First-principles data

Formula & Space group & System & Theory & Remark & Result \\
\hline
tetragonal Br2 Cl4 Mo1 Rb2 & I4/mmm, No. 139 & - & r2SCAN & - & average volume per atom 30 Å³ per atom \\
tetragonal Sc1 Si1 Ti1 & P4/nmm, No. 129 & - & PET-OMAD-S (machine-learned potential) & - & average volume per atom 18 Å³ per atom \\
monoclinic Ga2 In1 Te3 & Cm, No. 8 & two-dimensional crystal, 1L & HSEsol+SOC & - & calculated VBM–CBM gap 2.0 eV \\
rhombohedral Ca4 Ge1 N8 Sn3 & R$\bar{3}$m, No. 166 & neutral Ca vacancy (site 1 of 2), 32 atoms per supercell & r2SCAN & - & average displacement of first-nearest-neighbor atoms away from the defect site 0.135 Å; largest atomic shift in the host crystal 0.137 Å \\
I2 Nb1 Se2 & - & neutral Se vacancy (site 1 of 2) in a sheet, pure-element reservoirs, 30-atom supercell & SCAN+rVV10 & doubtful: it includes the strain energy of another functional's geometry & formation energy 0.6 eV \\
tetragonal Ba1 P1 Pd1 & I4$_1$md, No. 109 & - & TM & doubtful: it includes the strain energy of another functional's geometry & formation energy from the elements -0.9 eV/atom \\
tetragonal Cd2 Hg1 Te4 Zn1 & P$\bar{4}$2m, No. 111 & - & MACE-MPA-0 (machine-learned potential) & - & Hill-averaged shear modulus G$_H$ 13.90 GPa; Young's modulus (Voigt–Reuss–Hill average) 37.01 GPa; Γ-point frequency of the computational cell's topmost phonon branch 146.5 cm-1; mixing enthalpy with respect to P$\bar{4}$3m ZnHg$_3$Te$_4$ and P$\bar{4}$3m ZnCd$_3$Te$_4$ 0.627 meV atom⁻¹; ν (Hill average) 0.331; longitudinal wave speed c$_L$ in a polycrystal 3.045 km s⁻¹ \\
tetragonal Ir3 Pt1 & P4/mmm, No. 123 & neutral Pt vacancy, 48 atoms per supercell & HSE06 & - & average DOS within approximately ±0.4 eV of the Fermi level 0.798 states/eV per atom \\
tetragonal Mo1 Ta1 & P4mm, No. 99 & (110) facet, 9.0 Å thick & r2SCAN & - & calculated VBM–CBM gap 0.0 eV \\
Co1 In2 & - & (101)-cut slab, approximately 8 Å thick, with Ni on the outermost Co sites & vdW-DF2 & - & work function 4.3 eV \\
monoclinic Cu2 In1 S2 Se1 & Cc, No. 9 & - & PET-OMAD-S (machine-learned potential) & - & average volume per atom 20 Å³ per atom \\
Hf1 Mg1 Sc1 & - & (100)-cut slab, approximately 8 Å thick, with Zn on the outermost Mg sites & LDA & - & average DOS within approximately ±0.2 eV of the Fermi level 1.272 states/eV per atom \\